Within HISS, the O interstitial near the Al₂O₃/4H-SiC(0001) interface (0.4 Å into the amorphous Al2O3 from interface 2, the C face, (000-1), of 4H-SiC against Al2O3, bonded to 3 Si at charge +2, bonded to 2 Al + 1 C at charge -2) (remark: one site in one model; shallow levels aren't counted; includes a wider rearrangement of the stack; the defect moves or rebonds away from this site; its depth differs with its charge) is found to have a stable charge state q at E_F = E_V (4H-SiC) of 2 e and a stable defect charge in the n-type limit (E_F = E_CBM) of 4H-SiC of -2 e. The La-Nb pair (La(Zr)–Nb(Zr)) in monoclinic ZrO₂ (charge -1, spin 1/2, about C1 symmetry, nucleus: Zr with 7 O at 2.06 to 2.27 Å, 3.4 Å from the atom with the most spin) was studied in PBEsol on HSE06 geometries (remark: not checked against measurements), where its e²qQ/h (⁹¹Zr) equals -22.7 MHz. Within DFT (r2SCAN), Mg/Sn co-substituted AlN in the layered hexagonal phase, kept flat, with cation-site fractions of 8.33% and 8.33%, respectively (stress-free, one quasi-random Al40Mg4Sn4N48 cell) (remark: not checked against measurements) is found to have an energy relative to the wurtzite-type (B4) structure of 226.0 meV per formula unit. A Tc dopant on a Zn site in zincite (ZnO) (spin state with total moment 3 μB for defect charge +2 and 4 μB for defect charge +1, metastable form of the defect at charge +2) was studied in hybrid DFT (HSE06) (remark: from an extrapolated curve; such barriers missed their lab check, and real ones can be far lower), where its classical thermal barrier for electron capture from the 1D configuration-coordinate model, starting charge state +2 equals 0.07 eV, its ΔE_b for e⁻ capture (Marcus), initial charge state +2 equals 0.06 eV and its non-radiative hole-capture barrier by Marcus theory, starting from charge state +1 equals 0.12 eV. The reaction CH3* + H* → CH4(g) (recombinative desorption) at two neighbouring top atoms (Ge-CH3 and Sn-H) on Ge(111) with H termination away from the reaction site (1.25 nm² cell) was studied in transition-state theory on RPBE//r2SCAN+rVV10 (remark: r2SCAN+rVV10 missed its lab check on barriers), where its log₁₀ of the first-order rate constant for barrier crossing at 300 °C, in s⁻¹ equals -4.3, its log₁₀ of the first-order rate constant for barrier crossing at 400 °C, in s⁻¹ equals -1.7 and its log₁₀ of the first-order rate constant for barrier crossing at 500 °C, in s⁻¹ equals 0.2. The N-S pair (N(P)–S(P)) in zinc-blende InP [F-43m] (charge +1, Cs symmetry, local vibrational mode: the 3rd highest of 3) was studied in DFT (r2SCAN), where its harmonic ¹⁴N → ¹⁵N isotope shift for the defect N atom equals -13.1 cm^-1. Within RPBE ΔSCF on r2SCAN+rVV10 geometries, a Si atom (in SiH; bonded to H, and to 4 Mo of the surface) of reacted SiH3 (split into SiH (on Mo) and 2 × H (on Mo)) on bare Mo(110) (coverage 0.89 per nm²) (remark: its lab check passed, but had no case like this; other products may be lower) is found to have a Si 2p3/2 binding energy (referenced to the Fermi level, calibrated to one measured line) of 98.66 eV. An O atom (bonded to 3 In; 2.79 Å from the defect) at interstitial H (charge +1; as a hydroxyl; nearest metals In at 2.5 Å, In at 2.5 Å, In at 2.7 Å, Ga at 2.7 Å and Ga at 2.7 Å) in a-In-Ga-O (cation ratio In:Ga = 1:2) was studied in DFT (r2SCAN) (remark: such values missed their lab check; a learned potential made the glass), where its ¹⁷O QCC (C_Q) equals 5.27 MHz and its η (EFG) equals 0.51. Within PBE0-D3(BJ) on r2SCAN+rVV10 geometries, the reaction Ga-O + H2 → Ga-H + H-O of one molecule with one Ga-O bond in amorphous Ga₂O₃ network (at one 1.84 Å bond picked as typical, with the attacked Ga bonded to 5 O, and the leaving O to 3 Ga at angles of 99° and 129° to the bond) (remark: a learned potential made the glass; reducing the cations instead may be far more favourable; the attacked bond doesn't fully break) is found to have a calculated zone-centre energy gap of the cell at the reaction's saddle point of 4.45 eV and a calculated band gap E_g of the simulation cell (Γ point, product) of 4.51 eV. ScAl₃ [Pm-3m] (L12 structure, under a constant hydrostatic pressure of 8 GPa, in tension along [111], other stresses relaxed, stress and strain counted from the hydrostatic state) was studied in DFT (r2SCAN), where its Cauchy stress at 15% tensile strain equals 22.8 GPa, its Cauchy stress at 17.5% tensile strain equals 23.9 GPa, its Cauchy stress at 20% tensile strain equals 24.4 GPa, its Cauchy stress at 22.5% tensile strain equals 24.5 GPa, its Cauchy stress at 25% tensile strain equals 24.5 GPa and its Cauchy stress at 27.5% tensile strain equals 24.6 GPa. Within r2SCAN+rVV10, the band of the C-H stretch of CH bonded to two C and Ru (4 modes per cell) at the reacting site before the step C5H5* + H* → CpH (earlier: CpH dissociates at a bond to H) on clean Ru(0001) (1.0 nm² cell) (remark: not checked against measurements) is found to have an absolute IR intensity A per cell (E-field perpendicular to the surface) of 0.2 km/mol. Cl at a vacancy of Si near Si on Pd's site in PdSi [Pnma] was studied in DFT (r2SCAN), where its off-site displacement of Cl relative to the nearest Si site of the defect-free lattice equals 0.93 Å. the surface reaction Al(N(CH₃)₂)3* -> Al(N(CH₃)₂)2* + N(CH₃)₂* on NiAl(110) terminated by both Al and Ni, precovered with 6.1 Cl per nm² (1.64 nm² cell) was studied in harmonic transition-state theory on r2SCAN+rVV10//rev-vdW-DF2 (remark: the same calculation in rev-vdW-DF2 missed its lab check on clean surfaces' barriers; the layer rearranges into a higher form than its reference, and a lower one may exist; the search may have missed a lower arrangement of the layer; may be too fast, as any rise to the separated fragments isn't counted), where its 200 °C forward rate constant, log10(k/s⁻¹) equals 3.6, its 300 °C forward rate constant, log10(k/s⁻¹) equals 5.5, its 400 °C forward rate constant, log10(k/s⁻¹) equals 6.8 and its log10 of the reactive uptake coefficient at 300 °C, excluding site blocking by the layer equals 0.0. Within RPBE, diffusion of the interstitial N along the coincidence interface of IrAl(110) with O-terminated α-quartz SiO2(0001) (matched at 10:6 surface cells, rotated by 0°, SiO2 strained by 1.4% and -0.6%) (remark: the same calculation in r2SCAN missed its lab check; an idealized interface) is found to have a migration energy barrier in the [001] direction of 2.08 eV, a migration energy barrier in the [1-10] direction of 1.86 eV, an excess migration barrier over bulk for the easiest direction of 1.42 eV and a migration barrier in the easiest direction minus the bulk's, plus the segregation energy of -1.61 eV. Within hybrid DFT (HSE06), the N-P pair (N(O)–P(Si)) in zircon-type HfSiO₄ (charge -1, spin 1/2, about C1 symmetry, nucleus: O with 1 Si at 1.61 Å and 2 Hf at 2.18 to 2.19 Å, 2.19 Å from the atom with the most spin, the lower in isotropic coupling's size of 2 such) (remark: this charge is never the stable one) is found to have a Fermi contact hyperfine coupling a_iso of ¹⁷O of 7.80 MHz, an A_dip(¹⁷O) (A∥ = A_iso + 2A_dip) of -1.63 MHz, a net spin within the atom's Voronoi cell of 0.046 electrons, a s-projected spin magnetization within the atom's PAW sphere of -0.001 electrons and an integrated p spin density inside the atomic PAW sphere of -0.001 electrons. An O atom (bonded to 3 In and 1 Zn; 3.50 Å from the defect) at interstitial H (charge -1; as H on metal; nearest metals In at 1.8 Å, In at 2.8 Å, Zn at 2.9 Å, Ga at 3.2 Å and In at 3.2 Å) in amorphous In-Ga-Zn oxide (In:Ga:Zn = 10:1:1) was studied in DFT (r2SCAN) (remark: such values missed their lab check; a learned potential made the glass; usually not the lowest form at this charge; includes a lasting rearrangement of the glass), where its ¹⁷O QCC (C_Q) equals 2.51 MHz and its η (EFG) equals 0.61. A Ga atom (bonded to 4 O; 3.82 Å from the defect) at an O vacancy holding one H (charge +1; as H on metal; the missing O was bonded to 2 Ga and 1 Zn; nearest metals Ga at 1.8 Å, Zn at 2.1 Å, Ga at 2.8 Å, Zn at 2.9 Å and Ga at 3.2 Å) in a-Ga-Zn-O (cation ratio Ga:Zn = 1:1) was studied in DFT (r2SCAN) (remark: not checked against measurements; a learned potential made the glass; without the cell's charged background, about 0.2 eV higher per unit of positive charge; with the core hole its sign may differ), where its Ga 1s BE shift (initial state only) vs. mean Ga BE of the defect-free film equals -0.20 eV and its initial-state Ga 1s core-level binding energy shift relative to the same atom in the defect-free structure equals 0.02 eV. An ordered monolayer of the carboxylic acid C9H18O2 (R-COOH → RCOO* + ½ H2, R = octyl) on bare Al(111) (4.15 molecules per nm², 2 per cell) was studied in r2SCAN+rVV10 on rev-vdW-DF2 geometries (remark: not checked against measurements; a thicker slab binds a little more weakly), where its energy of reaction per attached molecule starting from the unfunctionalised substrate and the gas (negative if downhill) equals -2.35 eV. Within HISS, V_Si near the interface of SiO₂ on the 4H polytype of SiC, (1-100) face (5.5 Å into the 4H-SiC from interface 1, at a site bonded to 4 C) (remark: one site in one model; a metastable level in HSE06; the defect moves or rebonds away from this site; the same calculation in HSE06 missed its lab check) is found to have a position of the +1/-1 charge transition level relative to the valence-band maximum of 4H-SiC of 2.32 eV. Within ωB97M-V//r2SCAN+rVV10, the reaction Zn(PEt3)* + 2 F* → Zn vacancy + ZnF2(PEt3)(g) at a top Zn atom (originally bonded to 5 F) on ZnF2(110) (1.65 nm² cell) (remark: not checked against measurements) is found to have an E_des of the etch product of 4.83 eV. Within RPBE//rev-vdW-DF2, SiBr₂N(CH₃)₂* dissociation into N(CH₃)₂* + SiBr₂* on the silicon-terminated (210) surface of HfSi (b < c < a setting) (remark: not checked against measurements; a bond is so stretched that an adsorbate may be little more than its pieces) is found to have a reaction energy at infinite separation of the adsorbed species of -0.47 eV. Within r2SCAN on HSE06 geometries, La on Hf's site next to W on Hf's site in HfZrO4 [Pc] (polar orthorhombic phase, Hf and Zr in alternate (001) planes, charge -2, spin 3/2, about C1 symmetry, nucleus: O with 2 Zr at 2.06 to 2.19 Å, 1 W at 2.16 Å and 1 La at 2.47 Å, 2.16 Å from the atom with the most spin) (remark: in a test radical the isotropic part was over 25% off the all-electron value) is found to have a Fermi contact hyperfine coupling a_iso of ¹⁷O of -6.51 MHz and an A_dip(¹⁷O) (A∥ = A_iso + 2A_dip) of 1.34 MHz. Within ωB97X-D3(BJ), the gas-phase abstraction Ir(EtCp)(CO)2 + H → Ir(cyclo[C(CH2CH2)CHCHCHCH])(CO)2 + H2 is found to have a Hirshfeld charge of Ir in the first product of 0.04 e, a new H-H bond length (product 2) of 0.76 Å and a second-product Mayer bond order for the new H-H bond of 1.00. IrH(CO)₄* + O* → IrH(CO)₃* + CO₂* on Ir(111) (7.4 O/nm² precoverage) (1.61 nm² cell) was studied in RPBE//rev-vdW-DF2 (remark: an adsorbed state may be short-lived; the barrier may be too low, as DFT didn't follow the whole path; DFT didn't follow the whole path; an earlier saddle may be higher), where its E_a relative to separately adsorbed reactants equals 0.79 eV. Within rev-vdW-DF2//r2SCAN+rVV10, the etch step (*O)3SiF + HCl(g) → (*O)2SiClF + *OH (HCl breaking the Si-O back bond) on α-cristobalite SiO₂ (101) slab, NH₂ coverage 4.9 nm⁻² (1.63 nm² cell) (remark: r2SCAN+rVV10 missed its lab check on barriers; a proton is already shared or passed in the adsorbed state; the surface is metastable, as it has a lower form) is found to have a forward barrier from the adsorbed state of 1.63 eV. Within optB88-vdW//rev-vdW-DF2, SiClOCH₃* scission to SiOCH₃* + Cl* on Si-terminated ZrSi₂ (021) (axis convention c < a < b) (remark: not checked against measurements) is found to have a reaction energy at infinite separation of the adsorbed species of -0.64 eV. Within r2SCAN+rVV10 on rev-vdW-DF2 geometries, an ordered monolayer of the thiol C6H6S (R-SH → RS* + ½ H2, R = phenyl) on uncoated TiC(100) substrate (3.06 molecules per nm², 2 per cell) (remark: not checked against measurements) is found to have an energy of reaction per attached molecule starting from the unfunctionalised substrate and the gas (negative if downhill) of -1.20 eV and a bare-surface work function Φ_0 of 4.55 eV. Within HSE06 + one-dimensional multiphonon theory, the W-vacancy pair (W(In)–V(Ga)) in ZnGaInO₄ [P2/m] (with its cations ordered, on the In site with 6 O neighbours at a mean 2.19 Å, net spin 1 μB at charge +1 and 0 μB at charge 0, in a metastable form at charge +1) (remark: the same atoms are lower as another defect; the carrier changes its orbital on the way; other routes probably dominate; such values missed their lab check badly, and real capture can be far faster) is found to have a direct MPE electron capture cross section at room temperature (initial charge +1) of 1.3e-17 cm², a direct MPE electron capture cross section at 150 K (initial charge +1) of 2.3e-18 cm², a direct MPE electron capture cross section at 450 K (initial charge +1) of 3.5e-17 cm², a direct multiphonon rate coefficient for electron capture at room temperature into the defect with initial charge q = +1 of 2.9e-10 cm³/s and an activation energy of the electron capture cross-section near 300 K, charge state +1 of 0.07 eV. Within hybrid DFT (HSE06), a Ga vacancy near the interface of pseudomorphic Al0.5Ga0.5N on GaN(0001) (1.0 Å into the Al0.5Ga0.5N from interface 2, the N face, (000-1), of GaN against Al0.5Ga0.5N, at a site bonded to 4 N) (remark: one site in one model; shallow levels aren't counted; the defect moves or rebonds away from this site) is found to have a stable defect charge at E_F − E_V = 0, with E_V that of GaN of 3 e and a thermodynamically stable charge state at E_F = E_CBM in GaN of -3 e. Within r2SCAN+rVV10, the antipolar Pbca phase of HfO₂ with La substituted on 6.25% of the cation sites and 1.56% of the O sites vacant for charge compensation (clamped to the polar phase's (001) plane at +1% biaxial strain, in its own lowest orientation, one quasi-random Hf30La2O63 cell) (remark: not checked against measurements) is found to have a film energy relative to the polar orthorhombic phase (Pca2_1) film of -14.7 meV per formula unit. A Ni-for-B substitution (Ni(B)) in BN [F-43m] (charge +1, spin 1, about Cs symmetry, nucleus: B with 4 N at 1.55 to 1.57 Å, 2.58 Å from the atom with the most spin) was studied in r2SCAN on HSE06 geometries, where its nuclear quadrupole coupling constant of ¹¹B equals -0.31 MHz and its net spin within the atom's Voronoi cell equals -0.003 electrons. the gas-phase reaction Ti(OH)F₃ + H₂O → Ti(OH)₂F₂ + HF was studied in r2SCAN-D4//ωB97X-D3(BJ) (remark: the same calculation in ωB97M-V missed its lab check on transition metals' reaction enthalpies), where its 298 K reaction enthalpy equals 46.9 kJ/mol.